Simulation summary

| Crystal | Space group | Case | Method | Remark | Result |
|---|---|---|---|---|---|
| Nb$_4$GeSe$_8$ | No. 12 | - | GAM | - | density of states within about 0.4 eV of the Fermi level 0.517 states/eV per atom |
| NpAsTe | No. 129 | (100) slab, 4.1 Å slab | LDA+SOC | - | density of states within about 0.2 eV of the Fermi level 2.475 states/eV per atom; largest spin moment on one atom 3.228 μB; largest orbital moment on one atom, in size 3.875 μB |
| La$_2$MnAuN | No. 123 | Co$_{\mathrm{Mn}}$, 25% Co-doped | GGA-PBEsol | doubtful | density of states within about 0.4 eV of the Fermi level 0.726 states/eV per atom; spin polarisation near the Fermi level -2.31 %; net spin moment of the cell 0.164 μB; largest spin moment on one atom 1.908 μB |
| PdPtCu$_2$ | No. 123 | - | r²SCAN | - | volume 13.3 Å³/atom |
| CrPd$_6$Zn | No. 47 | Ni$_{\mathrm{Pd}}$ (next to 2 Cr, 8 Pd and 2 Zn), 1/24 substitution | GGA-PBEsol | - | lattice constant a 3.815 Å; lattice constant b 3.851 Å; lattice constant c 7.646 Å; mean distance from the doped site to its 12 nearest neighbours 2.666 Å; change in volume per atom -0.911 % |
| MnIn$_2$GeO$_6$ | No. 146 | Cu$_{\mathrm{Mn}}$, 1/4 substitution | PBEsol+DMFT | - | largest lasting moment of a d shell in the paramagnet 4.822 μB; largest instantaneous moment of a d shell 4.839 μB |
| In$_4$PAsSb$_2$ | No. 156 | (11-20) slab, 4.4 Å slab | HSE | - | computed smallest direct gap 2.230 eV |
| Y$_3$Sc$_2$InN$_6$ | No. 65 | (010) slab, 7.1 Å slab | r²SCAN+D3(BJ)-ATM | - | electron affinity 1.86 eV |
| In2Ga2S3Se3 | C2 | (100) surface, 4.8 Å film | PET-OMAD-S (machine-learned potential) | - | surface energy 0.29 J/m2 |
| TiVAl$_2$ | No. 123 | Sc$_{\mathrm{Ti}}$, 1/9 substitution | HSE | - | substitution energy 0.29 eV |
| MnNiF$_6$ | No. 148 | V$_{\mathrm{Ni}}$[0], 32-atom simulation cell | r²SCAN | - | mean outward shift of the defect site's first shell of neighbours 0.083 Å; largest shift of a host atom 0.091 Å |
| Pt$_4$S$_3$Se$_5$ | No. 6 | free-standing 2D crystal, layer count 1 | HSE06+D3 | doubtful | electron affinity 4.15 eV |
| Hf2Zr2C3 | P-1 | (001) surface, 16.8 Å film | r²SCAN | - | surface energy 2.16 J/m2 |
| AuNiBi$_2$ | No. 164 | (10-10) slab, 15.0 Å slab | SevenNet-l3i5 (machine-learned potential) | - | surface energy 0.38 J/m2 |
| La$_4$PtSeTeS | No. 74 | - | PET-MAD-S 1.6 (machine-learned potential) | - | bulk modulus 64 GPa |
| Sr$_2$Pd$_4$CuGe$_3$ | No. 21 | Au$_{\mathrm{Pd}}$ (site 2 of 3), 1/12 substitution | PET-OMat-S (machine-learned potential) | - | substitution energy 0.59 eV |
| beta-magnesium molybdate | - | P$_{\mathrm{O}}$ (site 1 of 5), 1/32 substitution | r²SCAN | - | substitution energy 7.58 eV |
| CoAlGe | No. 129 | - | r²SCAN | - | volume 14.6 Å³/atom |
| In2GaP2As | I-4m2 | (100) surface, 4.1 Å film | HSEsol | - | computed band gap 1.93 eV |
| Hf4InSn | P4/mcc | (101) surface, 6.5 Å film | HSEsol | - | work function 3.85 eV |
| Ti$_2$B$_3$ | No. 63 | - | r²SCAN | - | density of states within about 0.4 eV of the Fermi level 0.313 states/eV per atom |
| Ca$_2$H$_3$F | No. 26 | - | r²SCAN | - | electron effective mass 1.53 m_e |
| HfZrVS$_6$ | No. 8 | free-standing 2D crystal, 2-layer slab | r²SCAN+D3(BJ) | - | mean distance to the nearest neighbour 2.436 Å; height between the outermost atoms 8.808 Å; mean spacing of the layers 5.787 Å |
| TiTaNb$_3$C$_4$ | No. 8 | - | PET-OMat-S (machine-learned potential) | - | shear modulus (Hill average) 144.6 GPa; Young's modulus (Hill average) 359.3 GPa; highest zone-centre vibration of the computed cell 709.8 cm⁻¹; energy of mixing from TiNb4C4 and TiTa4C4 in the I4/m structure -1.088 meV/atom; Poisson's ratio (Hill average) 0.243; longitudinal speed of sound in a polycrystal 7.167 km/s |
| RuRh5Pd2 | I4/mmm | neutral Pd-on-Rh antisite (next to 4 Pd, 6 Rh and 2 Ru), 32-atom cell | r²SCAN | - | mean outward shift of the defect site's first shell of neighbours 0.019 Å; largest shift of a host atom 0.027 Å |
| Pd$_{13}$Sn$_2$ | No. 2 | (100) slab, 9.0 Å slab | GGA-PBEsol | - | density of states within about 0.2 eV of the Fermi level 1.095 states/eV per atom |
| PbSnTe$_2$ | No. 38 | free-standing 2D crystal, 2-layer slab | r²SCAN+rVV10 | - | cleavage energy 0.47 J/m2 |
| BaSnBi$_2$ | No. 63 | (001) slab, 9.0 Å slab | HSE | - | computed band gap 0.00 eV |
| BaNiCu$_2$ | No. 166 | - | PET-OMat-S (machine-learned potential) | - | lowest optical phonon at the zone centre (negative if imaginary) 48.12 cm⁻¹ |
| Zr$_2$SnSiTe$_2$ | No. 115 | V$_{\mathrm{Sn}}$[0], vs. pure elements, 24 atoms/cell | HSE | doubtful: it includes the strain energy of another functional's geometry | formation energy 2.22 eV |
| CsC2N5 | C2/c | (001) surface, 9.0 Å film | HSE12 | - | ionization potential 7.53 eV |
| Y$_3$RhNi | No. 11 | - | r²SCAN | - | shortest distance between two atoms 2.371 Å |